compound	space group	system	functional	result
Ca2FeCrO5	Pmc21	(010) surface, on: anion	r2SCAN+U	H adsorption energy at an anion site -0.99 eV
BaCaSiO4	P212121	-	PBE0	magnetic moment 0.00 μB/atom
AlBa2S2Sb	#62	-	DFT-HSE06	magnetic moment 0.00 μB/atom
AsNa6O6Sb	#42	Ca-on-Na substitution	the study of a defect in HSE06 (with r2SCAN's lattice and size correction)	depth of the defect donor level from the conduction band edge (HSE06 hybrid functional) 1.00 eV; acceptor transition level of the defect above the valence band maximum (HSE06) 3.75 eV; HSE06 ionization energy of the deepest defect level, measured from the nearer band edge 1.00 eV
Ta7WSi16	P3121	(01-11) surface	DFT-PBEsol	γ_surf 2.31 J m⁻²
Br4Li2Mg	#65	-	r2SCAN+rVV10	magnetic moment 0.00 μB/atom
BiCu4Li2O8	#139	-	DFT-r2SCAN	bulk modulus B_0 115 GPa
NaLi3Mg4Sb4O16	C2	-	DFT-r2SCAN	bulk modulus B_0 103 GPa